Calculated properties

crystal, symmetry, functional, magnetic moment [μB per atom]
V2NH, No. 141, r²SCAN, 0.00
ScOsGa2, No. 123, r²SCAN, 0.14